Computed values

crystal; system; theory; remark; result
thermal ALD of MoSi2 on Mo/Si-terminated tetragonal MoSi2(110) from MoI4, then SiHCl3, then H2; doses: 10 Pa for 2 s then 100 Pa for 10 s then 100 Pa for 10 s, with 5 s purges; a mean-field microkinetic model on optB88-vdW//rev-vdW-DF2 (worse than guessing on published processes); "this model missed its lab check; growth from the precursor alone may be false; some by-products' volatility is assumed; no growth of MoSi2; that may be false, as this functional puts deposition too far uphill"; "net number of Mo atoms deposited per unit area per cycle at 100 °C 0.00 atoms/nm²; net number of Si atoms deposited per unit area per cycle at 100 °C 0.00 atoms/nm²"
thermal ALD of Mo on Mo(110) from MoCp2Cl2, then O2, then H2; doses: 10 Pa for 2 s then 100 Pa for 10 s then 100 Pa for 10 s, with 5 s purges; a mean-field microkinetic model on RPBE//rev-vdW-DF2 (worse than guessing on published processes); "this model missed its lab check; the precursor already loosens a ligand as it lands; the model has no sink for the precursor's carbon, so any that stays limits growth; saturation is unsure, as dense layers rebuild the surface; no growth of Mo, with solid C favoured; that may be false, as this functional puts deposition too far uphill"; net number of Mo atoms deposited per unit area per cycle at 100 °C 0.00 atoms/nm²
MoO2Cl2/SiH3N(CH3)2 thermal ALD of Mo5Si3 (MoO2Cl2 dosed first) on Si-terminated Mo5Si3(110); doses: 10 Pa for 2 s then 100 Pa for 10 s, with 5 s purges; a mean-field microkinetic model on RPBE//rev-vdW-DF2 (worse than guessing on published processes); "this model missed its lab check; some by-products' volatility is assumed; saturation is unsure, as dense layers rebuild the surface; no growth of Mo5Si3, with solid SiO2 favoured; that may be false, as this functional puts deposition too far uphill"; "net number of Mo atoms deposited per unit area per cycle at 400 °C 0.011 atoms/nm²; net number of Si atoms deposited per unit area per cycle at 400 °C 0.023 atoms/nm²"